Computed values

According to ωB97M-V without VV10//ωB97X-D3(BJ), gaseous Zn(CF3) (name: (trifluoromethyl)zinc) (remark: not checked against measurements) has a mean static electronic polarisability of 7.87 Å³.

At the ωB97M-V without VV10//ωB97X-D3(BJ) level, gaseous Mo(O)Et (name: ethyloxomolybdenum) (remark: not checked against measurements) shows a mean static electronic polarisability of 11.5 Å³.